First-principles data

In3N4Y (Pm-3m) by PBEsol => N(E) within ~0.4 eV of EF 0.235 states/eV per atom, frequency of the highest optical mode at Γ in the computed cell 477.4 1/cm, formation energy referenced to the Fm-3m phases of YN and InN 33.12 meV atom⁻¹
AlInSTe2, two-dimensional crystal by PBEsol (remark: doubtful) => vacuum work function 5.50 eV
AlAsIn3P2Sb (Pmm2) by PBEsol (remark: doubtful: the gap is so narrow that the bands may be inverted) => me* 0.04 m₀
Ba2Sr2HfZr3O12 (P4mm) by PBEsol => volume per atom 14.3 Å³ per atom
(100)-oriented C5Ta4W surface (I4/m), 3.5 Å thin film by PET-OMAD-S (machine-learned potential) => E_surf 2.51 J m-2
Sn2PtS3Se3 (Cm), sheet, 2 layers by HSEsol => computed bandgap energy 1.48 eV
TiO2-II (Pbcn) by PBEsol => static dielectric constant κ 65.8; vs measured: TiO2 (rutile, P42/mnm): static permittivity = 173 (single crystal, along the principal crystal axis)
(010)-oriented PdPtSi2 surface (Pmc21), 12.0 Å thin film by r2SCAN => E_surf 2.09 J m-2